Computed values

Calculations on the reaction CHCHCHCHC* → CCHCHCHC* + H* on Ru(10-15) with RPBE//rev-vdW-DF2 yield an activation barrier from the adsorbed reactant of 0.07 eV.

Calculations on *CH3CH2CHC → *CH3CHCHC + *H over Rh(111) with RPBE//rev-vdW-DF2 yield an activation barrier from the adsorbed reactant of 0.90 eV.

With r²SCAN+rVV10//rev-vdW-DF2, we obtain for SiBr3N(CH3)2* dissociation into SiBr2N(CH3)2* and Br* on the Si-terminated C49-TiSi2(021) surface (a < c < b) (remark: the same calculation in rev-vdW-DF2 missed its lab check) an activation barrier from the adsorbed reactant of 0.52 eV and an energy of the transition state relative to the gas-phase reactant of -0.24 eV.

With optB88-vdW//rev-vdW-DF2, we obtain for cleavage of adsorbed SiO into coadsorbed O and Si on an Mo(110) surface with a preexisting Si coverage of 16.9 nm⁻² (slab area 1.12 × 10⁻¹⁴ cm² per cell) (remark: the same calculation in rev-vdW-DF2 missed its lab check on clean surfaces' barriers; the barrier may be too high, as the path starts above the reactants' lowest state) an activation barrier from the adsorbed reactant of 0.60 eV, an energy of the transition state relative to the gas-phase reactant of -1.41 eV and an energy of the transition state less that on the clean surface, both relative to the gas of 1.75 eV.

With optB88-vdW//rev-vdW-DF2, we obtain for the reaction Co(CH3CH(CH3)NCHCNCH(CH3)CH3)(iPr-dad)* → Co(iPr-dad)* + CH3CH(CH3)NCHCNCH(CH3)CH3* on Si-terminated CoSi2(111) (iPr-dad: 1,4-diisopropyl-1,4-diazabutadiene) (remark: the same calculation in rev-vdW-DF2 missed its lab check; close to its periodic image, so may depend on the cell's size; the barrier may be too low, as DFT didn't follow the whole path; the barrier may be far too high, as the path may not begin at the reactant's lowest pose; DFT didn't follow the whole path) an activation barrier from the adsorbed reactant of 0.75 eV.

With rev-vdW-DF2, we obtain for the reaction AlH3(N(CH3)3)* → AlH2(N(CH3)3)* + H* on Al/Ni-terminated NiAl(110) precovered with 1.2 acac per nm² (1.64 nm² cell, acac: acetylacetonate) (remark: this method missed its lab check on clean surfaces' barriers) an activation barrier from the adsorbed reactant of 0.08 eV and an energy of the transition state relative to the gas-phase reactant of -1.82 eV.

Calculations on the reaction Ir(EtCp)(chd)* → Ir(cyclo[CH2CHCHCHCHCH])(EtCp)* + H* on Ir(211) (chd: 1,3-cyclohexadiene) with optB88-vdW//rev-vdW-DF2 (remark: the same calculation in rev-vdW-DF2 missed its lab check; DFT didn't follow the whole path) yield an activation barrier from the adsorbed reactant of 0.11 eV and an energy of the transition state relative to the gas-phase reactant of -4.73 eV.

Calculations on MoO(NH3)Cl2* → MoO(HCl)(NH2)Cl* on the Mo/N-terminated β-Mo2N(001) surface with optB88-vdW//rev-vdW-DF2 (remark: the same calculation in rev-vdW-DF2 missed its lab check; only an estimate, as no saddle converged) yield an activation barrier from the adsorbed reactant of 2.00 eV.

Calculations on C2H2* → CHC* + H* on the Al-terminated Al3Ti(110) surface with RPBE//rev-vdW-DF2 yield an activation barrier from the adsorbed reactant of 0.96 eV and an energy of the transition state relative to the gas-phase reactant of -0.53 eV.

With optB88-vdW//rev-vdW-DF2, we obtain for the reaction AlCpCl* → AlCl* + (Cp)* on Al/Co-terminated CoAl(110) (remark: the same calculation in rev-vdW-DF2 missed its lab check) an activation barrier from the adsorbed reactant of 0.38 eV.

Calculations on RhI2(ads) → RhI(ads) + I(ads) on Si-terminated RhSi(011) (MnP type, axes b < a < c) with optB88-vdW//rev-vdW-DF2 (remark: the same calculation in rev-vdW-DF2 missed its lab check) yield an activation barrier from the adsorbed reactant of 0.32 eV.